Task: estimate the DFT-PBEsol result for perovskite SrTiO3 with 4 Ba for Sr in 8 formula units (one quasi-random cell, (111) film at 0% biaxial strain, space group Cc, pseudocubic axes a ≤ b ≤ c, single domain at 0 K and fixed strain) (remark: the same calculation in r2SCAN+rVV10 missed its lab check; for one orientation of the dopants; seems to include a switch that may be irreversible; the cell is polar, so this may be a frozen ferroelectric's response; r2SCAN+rVV10 missed a lab check of how strain shifts anatase's soft mode; omits the quantum motion that keeps real SrTiO3 non-polar).
Answer: field-induced polarization perpendicular to the film at 1 MV/cm, for the softer field polarity 46.36 μC/cm2 and capacitive energy density at 1 MV/cm (E ⊥ film plane, softer bias direction) 4.06 J/cm³